First-principles data

* the second transition state in the aqueous oxidation of the In-P bond of InCl2(H2O)-PH2 (a cluster model of InP) by H2O2, 3 further explicit waters, etchant at 1 mol/L, multistep oxidation; at this point: In-O forms and H transfer: ωB97M-V/SMD//B3LYP-D4 WBI of the In–P bond to the leaving group 0.56, intrinsic atomic orbital (IAO) charge on the In center 1.21 e, IAO atomic charge on the departing P atom 0.24 e, bond order (Wiberg) of the nascent In–O bond 0.09
* the second transition state in the aqueous cleavage of the In-P bond of InCl2(H2O)-PH2 (a cluster model of InP) by OH⁻, 3 further explicit waters, etchant at 1 mol/L, hydrolysis; at this point: In-P breaks: ωB97M-V/SMD//B3LYP-D4 WBI of the In–P bond to the leaving group 0.18, intrinsic atomic orbital (IAO) charge on the In center 1.27 e, IAO atomic charge on the departing P atom 0.11 e
* second saddle point along the reaction coordinate for In–P cleavage by HF₂⁻ in water (InP modeled as an In(OH)₂(H₂O)-PH₂ cluster), 3 further explicit waters, etchant at 1 mol/L, a path on which the metal first binds the new group; at this point: H transfer: ωB97M-V/SMD//B3LYP-D4 WBI of the In–P bond to the leaving group 0.67, intrinsic atomic orbital (IAO) charge on the In center 1.43 e, IAO atomic charge on the departing P atom -0.05 e
* second intermediate of In-P bond breaking in the aqueous etching of InP by HCl (modeled with the InCl₂(H₂O)-PH₂ cluster), 3 further explicit waters, etchant at 1 mol/L, its parts already together, a path on which the metal first binds the new group; at this point: with the bond whole and a new group other than water on the metal: ωB97M-V/SMD//B3LYP-D4 WBI of the In–P bond to the leaving group 0.45, intrinsic atomic orbital (IAO) charge on the In center 1.11 e, IAO atomic charge on the departing P atom 0.20 e
* intermediate in the aqueous cleavage of the In-P bond of In(OH)2(H2O)-PH2 (a cluster model of InP) by water, 2 further explicit waters, in pure water, hydrolysis; at this point: with the bond whole and no new group other than water on the metal: ωB97M-V/SMD//B3LYP-D4 WBI of the In–P bond to the leaving group 0.44, intrinsic atomic orbital (IAO) charge on the In center 1.49 e, IAO atomic charge on the departing P atom 0.20 e
* the second intermediate in the aqueous cleavage of the In-P bond of In(OH)2(H2O)-PH2 (a cluster model of InP) by H2SO4, 3 further explicit waters, etchant at 1 mol/L, its parts already together, a path on which the metal first binds the new group; at this point: with the bond whole and a new group other than water on the metal: ωB97M-V/SMD//B3LYP-D4 WBI of the In–P bond to the leaving group 0.53, intrinsic atomic orbital (IAO) charge on the In center 1.46 e, IAO atomic charge on the departing P atom 0.23 e
* the first intermediate in the aqueous cleavage of the In-P bond of InCl2(H2O)-PH2 (a cluster model of InP) by HF, 3 further explicit waters, etchant at 1 mol/L, a path on which the metal first binds the new group; at this point: with the bond whole and a new group other than water on the metal: ωB97M-V/SMD//B3LYP-D4 WBI of the In–P bond to the leaving group 0.94, intrinsic atomic orbital (IAO) charge on the In center 1.11 e, IAO atomic charge on the departing P atom -0.22 e, In–F Wiberg index for the newly created bond 0.36
* initial intermediate in aqueous-phase In–P bond breaking by HF₂⁻ in the In(OH)₂(H₂O)–PH₂ cluster model of InP, 3 further explicit waters, etchant at 1 mol/L, a path on which the metal first binds the new group; at this point: with the bond whole and a new group other than water on the metal: ωB97M-V/SMD//B3LYP-D4 WBI of the In–P bond to the leaving group 0.92, intrinsic atomic orbital (IAO) charge on the In center 1.35 e, IAO atomic charge on the departing P atom -0.27 e, In–F Wiberg index for the newly created bond 0.34
* the second transition state in the aqueous cleavage of the In-P bond of In(OH)2(H2O)-PH2 (a cluster model of InP) by water, 2 further explicit waters, in pure water, hydrolysis; at this point: In-P breaks: ωB97M-V/SMD//B3LYP-D4 WBI of the In–P bond to the leaving group 0.13, intrinsic atomic orbital (IAO) charge on the In center 1.59 e, IAO atomic charge on the departing P atom 0.09 e
* intermediate that forms as the OH⁻ ion splits the In–P bond of an aqueous InCl₂(H₂O)-PH₂ cluster used to model InP, 3 further explicit waters, etchant at 1 mol/L, hydrolysis; at this point: with the bond whole and no new group other than water on the metal: ωB97M-V/SMD//B3LYP-D4 WBI of the In–P bond to the leaving group 0.39, intrinsic atomic orbital (IAO) charge on the In center 1.23 e, IAO atomic charge on the departing P atom 0.18 e